[r2SCAN] amorphous InGaZnO4 (cooled at 3 K/ps), O atom (bonded to 2 In, 1 Ga and 1 Zn at 1.90 to 2.31 Å), defect-free, quenched sample 5 (remark: such values missed their lab check; a learned potential made the glass; the sign means little, as η is near 1): C_Q(¹⁷O) = 3.03 MHz, EFG asymmetry parameter η = 0.90